Simulation summary

tetragonal Cs2SrU2O7 (cesium strontium uranium oxide) in I4/mmm | r2SCAN+U | energy of formation -3.14 eV/atom